LiLuPdSn (space group F-43m) / r2SCAN / cell volume per atom 18.1 Å^3/atom
Ag2CuGaF6 (space group C2/m) / B1WC / calculated smallest valence-to-conduction band gap at the same k-point 2.663 eV